First-principles data

[HSE06 hybrid DFT] Sc3GeO (Pm-3m), fixed Sc3SnO cell: calculated energy gap = 0.00 eV
[r2SCAN0+SOC] RbCdSbBr3Cl3 (P1), [100] axis strained uniaxially by +0.8%: calculated energy gap = 4.53 eV
[HSE06 hybrid DFT] B2NP (P-4m2), biaxially strained by -3% in the (110) plane: calculated energy gap = 1.84 eV
[AM05] enargite-type Cu3PS4, -1.5% (010) biaxial strain, out-of-plane dimension fixed: calculated energy gap = 1.26 eV
[HSE06+D3(BJ)] Hf2SnS2Se4 (P3m1), biaxially strained by -3% in the (0001) plane: calculated energy gap = 0.44 eV
[HSE06 hybrid DFT] InAl3P2Sb2 (C2), on the lattice of InGa3P2Sb2: calculated energy gap = 1.77 eV
[MS0] zinc blende Si0.5Ge0.5 (F-43m), [110] axis strained by +1%, remaining dimensions unchanged: calculated energy gap = 1.09 eV [experiment: Si0.5Ge0.5 (alloy, amorphous): optical gap 1.43 eV (film, hydrogenated a-Si,Ge:H, about 50 at.% Ge, magnetron sputtered, Tauc plot)]
[HSE06 hybrid DFT] intermetallic Ta2CoAl3 (R-3m): calculated energy gap = 0.00 eV
[WC] cadmium hafnium nitride CdHfN2 (R-3m), +1.6% (0001) biaxial strain, out-of-plane dimension fixed: calculated energy gap = 1.43 eV
[HISS] SnCSi6 (Cm): calculated energy gap = 0.00 eV
[HSE06 hybrid DFT] K2NiF4-type Rb2MgF4: calculated energy gap = 8.45 eV
[DFT-LDA] ScSbO4 (Cmmm), biaxially strained by -3% in the (010) plane: calculated energy gap = 1.95 eV
[SCAN+rVV10] RuGa2 (Fddd), +0.75% biaxial strain in the (001) plane: calculated energy gap = 0.38 eV [experiment: unstrained RuGa2 (Fddd): band gap 0.42 eV]
[r2SCAN meta-GGA] intermetallic SrMg2InSn (Fmm2): calculated energy gap = 0.00 eV
[HSE06 hybrid DFT] ordered In0.2Al0.8P0.2As0.8 (R3m), +3% (0001) biaxial strain, out-of-plane dimension fixed: calculated energy gap = 1.64 eV
[HSE06 hybrid DFT] HfSH2 (I4mm), fixed HfSeH2 cell: calculated energy gap = 1.33 eV